Calculated properties

With rev-vdW-DF2//r2SCAN+rVV10, we obtain for the reaction O-H* + Si(NCO)4 → O-Si(NCO)3* + HNCO on methylated amorphous SiO2 with 2.8 Si-CH3/nm² and 1.4 OH/nm² (model of SiOCH) (1.45 nm² supercell) (remark: r2SCAN+rVV10 missed its lab check on barriers; one patch of a glass that a learned potential made; the slab may have a lower form) an activation barrier from the adsorbed state of 1.30 eV and an apparent activation energy relative to the separated reactants of 0.60 eV. With transition-state theory on optB88-vdW//r2SCAN+rVV10, we obtain for the reaction Hf(OtBu)4 → Hf(OtBu)3* + OtBu* (Hf(OtBu)4 = tetrakis(tert-butoxo)hafnium) on bare amorphous HfO2 substrate (cell footprint 1.19 nm², gas pressure set to 10 Pa) (remark: r2SCAN+rVV10 missed its lab check on sticking probabilities; crowded by its periodic images; one patch of a glass that a learned potential made; the product can fall back, so it assumes a further step that takes 1 s) a log10 of the net rate per site in s⁻¹ at 150 °C, ignoring competing reactions of 1.2, a log10 of the net rate per site in s⁻¹ at 250 °C, ignoring competing reactions of 1.1, a log10 of the net rate per site in s⁻¹ at 350 °C, ignoring competing reactions of 1.1 and a log10 of the net rate per site in s⁻¹ at 450 °C, ignoring competing reactions of 1.1. Calculations on the reaction [C3H3N2]* + Ru(EtCp)2 → EtCp* + [C3H3N2]Ru(EtCp)* (Ru(EtCp)2 = bis(ethylcyclopentadienyl)ruthenium) at a full inhibitor layer of imidazole (bound by imidazole → C3H3N2* + ½ H2; 3.9 per nm²) on clean TiN(100) (cell footprint 1.78 nm², gas pressure set to 10 Pa) with transition-state theory on rev-vdW-DF2//r2SCAN+rVV10 (remark: not checked against measurements; from a constrained structure, not a true saddle; other bonds change too; with estimated vibrations) yield an Arrhenius activation energy referenced to the adsorbed state at 250 °C of 1.63 eV, a log10 of the rate constant from the adsorbed state in s⁻¹ at 250 °C of -2.2, a log10 kr (reverse reaction, kr in s⁻¹) at 250 °C of 1.1 and a log10(r_fwd / s⁻¹) per site at 250 °C, reverse reaction neglected of -9.5. Calculations on H2O adsorbed on a full inhibitor layer of ethanethiol (bound by EtSH → C2H5S* + ½ H2; 6.1 per nm²) on clean W(110) surface (cell footprint 1.48 nm², gas pressure set to 10 Pa) with transition-state theory on r2SCAN+rVV10 (remark: this method missed its lab check on layers' densities and losses) yield a log10 θeq of the intact molecule at 250 °C, neglecting reactions of -7.8. Calculations on H2O adsorbed on a full inhibitor layer of 2,2,6,6-tetramethyl-3,5-heptanedione (enol) (bound by Hthd → C11H19O2* + ½ H2; 1.9 per nm²) on clean Ru(0001) surface (cell footprint 1.57 nm², gas pressure set to 10 Pa) with transition-state theory on optB88-vdW//r2SCAN+rVV10 (remark: r2SCAN+rVV10 missed its lab check on layers' densities and losses; the reference surface relaxed to a lower form) yield a log10 θeq of the intact molecule at 250 °C, neglecting reactions of -1.4.